* monoclinic ZrO2, C_O–Ti_Zr complex, charge -1, spin 1/2, on the O site with 4 Zr at a mean 2.21 Å, about C1 symmetry, nucleus: Zr with 6 O at 2.04 to 2.32 Å and 1 C at 2.26 Å, 2.26 Å from the atom with the most spin: PBEsol on HSE06 geometries (remark: hardly checked against measurements for such a metal; this charge is never the stable one; the isotropic part is numerically unsure by about 3 MHz; the isotropic part lacks core polarization) isotropic hyperfine parameter a for zirconium-91 -23.6 MHz